Simulation summary

Formula, Symmetry, Method, Result
Na3Pa2TaN6, C2/m, r2SCAN shifted to the HSE06 gap, refractive index n (λ → ∞) 2.54; high-frequency dielectric constant ε_∞ 6.44; index of refraction n for 589 nm light 2.71; long-wavelength birefringence 0.513; 589 nm birefringence 0.624; V-number 10
C2H7O8PSr, P21/c, r2SCAN+rVV10 shifted to the HSE06 gap, refractive index n (λ → ∞) 1.60; high-frequency dielectric constant ε_∞ 2.57; index of refraction n for 589 nm light 1.61; long-wavelength birefringence 0.068; 589 nm birefringence 0.070; V-number 69
Rh3CaO6, "P21/m, no. 11", r2SCAN shifted to the HSE06 gap, refractive index n (λ → ∞) 3.15; high-frequency dielectric constant ε_∞ 9.91; index of refraction n for 589 nm light 3.18; long-wavelength birefringence 0.537; 589 nm birefringence 0.519; absorption threshold for vertical transitions at α = 1 μm⁻¹ 1.40 eV
C12H11CuIN3S2, "P-1, no. 2", r2SCAN+rVV10 shifted to the HSE06 gap, refractive index n (λ → ∞) 1.86; high-frequency dielectric constant ε_∞ 3.45; index of refraction n for 589 nm light 1.93; long-wavelength birefringence 0.170; 589 nm birefringence 0.201; V-number 12
U3PbCs4S12, "Im-3m, no. 229", r2SCAN shifted to the HSE06 gap with spin–orbit coupling, refractive index n (λ → ∞) 3.20; high-frequency dielectric constant ε_∞ 10.3; index of refraction n for 589 nm light 2.85; absorption threshold for vertical transitions at α = 1 μm⁻¹ 0.96 eV; calculated onset energy in excess of the band gap E_g 0.01 eV; absorption threshold for vertical transitions at α = 10 μm⁻¹ 1.08 eV
In2Zn4O7, "P63/mmc, no. 194", r2SCAN shifted to the HSE06 gap, refractive index n (λ → ∞) 1.98; high-frequency dielectric constant ε_∞ 3.92; index of refraction n for 589 nm light 2.11; long-wavelength birefringence 0.021; 589 nm birefringence 0.027; absorption threshold for vertical transitions at α = 1 μm⁻¹ 2.33 eV
Mn2Sc2O7, Fd-3m, r2SCAN+U shifted to the HSE06 gap, refractive index n (λ → ∞) 2.46; high-frequency dielectric constant ε_∞ 6.07; index of refraction n for 589 nm light 2.61; V-number 12; absorption threshold for vertical transitions at α = 1 μm⁻¹ 2.95 eV; calculated onset energy in excess of the band gap E_g 0.06 eV
WTe3O12, "P-1, no. 2", r2SCAN shifted to the HSE06 gap, refractive index n (λ → ∞) 2.16; high-frequency dielectric constant ε_∞ 4.65; index of refraction n for 589 nm light 2.24; long-wavelength birefringence 0.035; 589 nm birefringence 0.049; V-number 19